Calculated properties

## La3Au3Sb4 in I-43d, recoil-free γ-ray resonance absorption by gold-197
r2SCAN+rVV10 results
Au quadrupole splitting: -0.28 mm/s
gold electric field gradient (Vzz): -2.65 ×10²¹ V/m²
ηQ(Au): 0.00

## film of La2Si2O7(011) on BiOF(001)
r2SCAN+rVV10 with HSE06 band edges results
remark: this method missed its lab check
conduction band offset Ec(La2Si2O7) − Ec(BiOF): 4.38 eV

## V5Si3 on AlGaAs2(110)
r2SCAN with HSE06 band edges results
remark: this method failed its lab check
barrier height ΦBn: 0.88 eV
barrier height ΦBp: 0.86 eV

## DyAuGe in P6_3mc, recoil-free γ-ray resonance absorption by gold-197
r2SCAN results
Au quadrupole splitting: 1.94 mm/s
gold electric field gradient (Vzz): 18.3 ×10²¹ V/m²
ηQ(Au): 0.00

## MgAl2S4 on BiBrTe
r2SCAN+rVV10 with HSE06 band edges results
conduction band offset Ec(MgAl2S4) − Ec(BiBrTe): 1.677 eV

## Fe6AlSi in P4/mmm
r2SCAN results
ħω of the lowest plasmon: 18.76 eV

## PtSe2 in R-3m
GW (G₀W₀@HSE06) results
calculated band-gap energy: 0.5 eV
experiment: PtSe2 (1T, P-3m1): band gap 0.62 eV (film, bilayer, scanning tunneling spectroscopy)

## Cu2CdSiSe3S in Cm, sulfur vacancy (VS)
HSE06 results
remark: further charges may be stable
(0/2+) CTL above the VBM: 0.26 eV
(0/2+) CTL below the CBM: 1.41 eV
(2-/0) CTL above the VBM: 1.67 eV
(2-/0) CTL below the CBM: 0.00 eV

## Sr2H3I in P-3m1
r2SCAN results
hole-polaron mass m_pol: 0.60 m_0

## Ba2AlTe4 in P2_1/m
r2SCAN with spin–orbit coupling results
remark: The undoped crystal's own electrons and holes change the coefficient by 10 μV/K or more up to 10²⁰ per cm³ at 300 K, up to 10²¹ at 600 K and up to 10²¹ at 900 K, and the second set's often at heavier doping and lower temperature too. Those values, of which some even have their sign reversed, hang on the overlap, and on giving electrons and holes the same relaxation time. r2SCAN can close a real gap. HSE06 gives these bands no gap
undoped Seebeck coefficient along the second-best conducting direction at 900 K: 17 μV K⁻¹
intrinsic thermopower along the third most conductive direction at 600 K: 16 μV K⁻¹

## Ba2Rh3AuSn4 in P-4m2
r2SCAN results
size of the Au NMR quadrupolar coupling CQ: 188 MHz
highest Au NQR frequency: 93.8 MHz

## Fe2TiIn in P4/mmm
r2SCAN with spin–orbit coupling results
MAE density: 2.18 MJ/m³
magnetocrystalline anisotropy energy: 0.42 meV per magnetic atom
magnetic anisotropy field HK: 8.0 T
magnetic hardness parameter √(K/(μ₀M_s²)): 2.41
theoretical limit of the magnetic energy product (BH)_max: 94 kJ/m³